| formula | space group | system | theory | result |
|---|---|---|---|---|
| AgO4TaTl2 | Cm, No. 8 | constrained to the KTl2TaO4 lattice | SevenNet-l3i5 (machine-learned potential) | frequency of the lowest Γ-point optical mode (negative values denote imaginary frequencies) -31.10 cm-1 |
| GeSi | Pmma, No. 51 | - | MS2 | total energy per atom referenced to the zinc-blende (B3) structure -16.92 meV/atom |